{"formula": "isolated slab of 6 cation layers cleaved from bulk rutile TiO2 (P42/mnm) along the (110) plane", "case": "2x1 cell, bare film, La-doped at 1 Ti sites with 1 interstitial H, cell area 38 Å², dopants in the 2nd cation layer", "xc": "r2SCAN on r2SCAN+rVV10 geometries", "remark": "not checked against measurements", "solution energy (taking up hexagonal La2O3 and H2O and giving off rutile TiO2) [eV per La]": 0.902, "vacuum-level offset of the doped film minus that of the undoped film (dopant-side face relative to the opposite face) [eV]": 0.48}